Simulation summary

## Ga4PAsSb2 (Amm2)
DFT-LDA results
Debye temperature from elastic constants: 305.6 K

## Te2SeSO8 (Cm)
DFT (PBEsol) results
remark: without LO-TO splitting
top zone-centre optical mode: 944 1/cm

## AlVO4 (F-43m), -1% biaxial strain in the (001) plane
DFT (PBEsol) results
energy difference ΔE with respect to the unstrained lattice: 1.011 meV/atom
average in-plane normal stress (+ tensile, − compressive): -0.708 GPa

## Mo2IrZn (P4/mmm)
HSE06 hybrid DFT results
volume: 14.5 Å³/atom

## Ag2Sc2S3Se (C2), -1% biaxial strain in the (001) plane
r2SCAN meta-GGA results
remark: without LO-TO splitting
top zone-centre optical mode: 353 1/cm

## tetragonal Zn6SeTe5 (#115)
WC results
volume: 27.8 Å³/atom

## tetragonal MgAu2S4 (#88)
r2SCAN meta-GGA results
remark: doubtful: two programs disagree under PBEsol
harmonic average of the effective mass of holes over crystal directions: 1.067 m0

## tetragonal YZrSb (#129)
PET-MAD-S 1.6 (machine-learned potential) results
c44: 37.72 GPa
isotropic Poisson ratio (VRH): 0.297

## orthorhombic Rb2PdF3Cl (#38), +4.5% shear, axes [001] and [010]
r2SCAN meta-GGA results
remark: without LO-TO splitting
top zone-centre optical mode: 508 1/cm

## rhombohedral SnGe3Si2N8 (#160)
DFT (PBEsol) results
volume: 9.9 Å³/atom

## hexagonal FrYO2 (#194)
HSE06 hybrid DFT results
ΔHf: -2.61 eV per atom

## monoclinic ZrScRh10 (#12), under uniaxial strain of -1.5% in the [100] direction
r2SCAN meta-GGA results
unit-cell parameter a: 7.606 Å
lattice parameter b: 7.754 Å
c: 6.222 Å
calculated density: 11.08 g/cm³
mean NN distance: 2.682 Å
shortest Zr–neighbor distance in the first coordination shell: 2.715 Å

## Mg2AgInSe4 (I-42m), -1.5% biaxial strain in the (100) plane
DD-r2SCANH results
calculated bandgap energy: 2.67 eV

## Ti4ZnCoN2 (Amm2), +2.4% biaxial strain in the (010) plane
r2SCAN meta-GGA results
lowest ω_opt(Γ) (< 0 if imaginary): -58.08 1/cm

## CaRhNiSi2 (I-4m2), +2.4% uniaxial strain along [110], other dimensions held
HSE06 hybrid DFT results
lowest ω_opt(Γ) (< 0 if imaginary): 167.3 1/cm

## monoclinic Ca3TaO4 (#13)
SevenNet-l3i5 (machine-learned potential) results
lowest ω_opt(Γ) (< 0 if imaginary): -82.53 1/cm